DFT results

Task: estimate the DFT (LDA) result for CsCl-type rhodium aluminide (biaxial ε_∥ = -2%, (111) plane).
Answer: density of states within about 0.2 eV of the Fermi level 0.263 states/eV per atom, mean Fermi velocity 5.780 10⁵ m/s, energy relative to the unstrained cell 14.56 meV/atom and mean in-plane stress, positive in tension -9.173 GPa

Task: estimate the HISS result for titanium silver antimonide (TiAg2Sb) [P4/mmm].
Answer: density of states within about 0.2 eV of the Fermi level 0.425 states/eV per atom and mean Fermi velocity 5.092 10⁵ m/s

Q: What does DFT-r2SCAN give for β-Sn [I41/amd]?
A: The density of states within about 0.2 eV of the Fermi level is 0.442 states/eV per atom, the mean Fermi velocity is 13.26 10⁵ m/s, the Drude plasma energy (mean over directions) is 9.007 eV, the Drude plasma energy (in the basal plane) is 9.246 eV, the Drude plasma energy (along c) is 8.509 eV and the resistivity times mean free path, ρλ (mean over directions) is 8.711 10⁻¹⁶ Ω m².

Q: What does DFT-r2SCAN give for HfW2SiC4 [P3m1]?
A: The density of states within about 0.2 eV of the Fermi level is 0.197 states/eV per atom.

Q: What does optB88-vdW give for intermetallic TaPt [P4/nmm] (+3% equibiaxial strain in (100), other strain components zero)?
A: The density of states within about 0.2 eV of the Fermi level is 0.496 states/eV per atom, the mean Fermi velocity is 5.438 10⁵ m/s, the energy relative to the unstrained cell is 42.89 meV/atom and the mean in-plane stress, positive in tension is 12.50 GPa.

Task: estimate the rev-vdW-DF2 result for intermetallic CaZr2Co2 [I4/mmm].
Answer: density of states within about 0.2 eV of the Fermi level 0.821 states/eV per atom

Task: estimate the DFT-PBEsol result for tantalum monoxide (TaO) [P4/nmm] (+2.4% uniaxial deformation along [001], cell otherwise fixed).
Answer: density of states within about 0.2 eV of the Fermi level 0.640 states/eV per atom, mean Fermi velocity 4.007 10⁵ m/s, energy relative to the unstrained cell 5.580 meV/atom and uniaxial stress, positive in tension 5.689 GPa

Task: estimate the DFT-HSE06 result for intermetallic MgCdInBi [Pmmm] (uniaxially strained by -2.4% along [001]).
Answer: density of states within about 0.2 eV of the Fermi level 0.351 states/eV per atom and mean Fermi velocity 9.866 10⁵ m/s

Q: What does DFT (LDA) give for CuInSn [P63mc]?
A: The density of states within about 0.2 eV of the Fermi level is 0.414 states/eV per atom.

Task: estimate the DFT-HSE06 result for intermetallic YAl [Pm-3m].
Answer: density of states within about 0.2 eV of the Fermi level 0.270 states/eV per atom and mean Fermi velocity 7.424 10⁵ m/s

Q: What does MGGAC give for Sc3Sb2Se [Immm] (uniaxially strained by -2.4% along [100])?
A: The density of states within about 0.2 eV of the Fermi level is 0.346 states/eV per atom.

Q: What does DFT-PBEsol give for barium ruthenium arsenide (BaRuAs2) [R-3m]?
A: The density of states within about 0.2 eV of the Fermi level is 0.526 states/eV per atom, the shear modulus (Hill average) is 36.22 GPa, the Young's modulus (Hill average) is 94.98 GPa, the elastic constant C11 is 161.1 GPa, the elastic constant C12 is 78.23 GPa and the elastic constant C13 is 49.67 GPa.